La3SiN4F (space group Pnma) by r2SCAN + spin-orbit coupling => VB spin splitting 0.00 meV, k-linear spin-splitting coefficient of the valence band 0.00 eV Å, spin-orbit-induced spin splitting in the conduction band 0.00 meV, conduction-band spin-splitting coefficient α 0.00 eV Å
Ba2Pt6ZnAs (space group C2/m) by r²SCAN => average Bader volume of Ba 25.4 Å3, average Bader volume of Pt 23.1 Å3, average Bader volume of Zn 13.8 Å3, average Bader volume of As 16.4 Å3
CCrGaMn2 (space group P4/mmm, #123) by r²SCAN => magnetic moment 0.00 Bohr magnetons per atom
Al4CuPd3Sr2 (space group P-4m2, #115) by r²SCAN => volume per atom 19.9 Å³ per atom
Ba4MnO12Ta3 (space group Im-3m, #229) by r2SCAN+U => μ0M 0.17 T, spin polarization P at the Fermi energy -94 %
Al2Mg3 (space group P4132, #213) by r²SCAN => electric field gradient Vzz at Mg 0.57 ×10²¹ V/m², Mg-site field-gradient asymmetry parameter 0.24, Mg quadrupolar coupling constant CQ (absolute value) 2.74 MHz, highest NQR transition frequency for Mg 0.813 MHz, electric field gradient Vzz at Al 0.16 ×10²¹ V/m², Al-site field-gradient asymmetry parameter 0.00
CaInZn2 (space group Pmma, #51) by r²SCAN => electric field gradient Vzz at Ca 0.50 ×10²¹ V/m², Ca-site field-gradient asymmetry parameter 0.22, Ca quadrupolar coupling constant CQ (absolute value) 0.495 MHz, highest NQR transition frequency for Ca 0.106 MHz, electric field gradient Vzz at In -4.39 ×10²¹ V/m², In-site field-gradient asymmetry parameter 0.06
thallic bromide (space group C2/m, #12) by r2SCAN+rVV10 => average Bader volume of Tl 19.3 Å3, average Bader volume of Br 36.3 Å3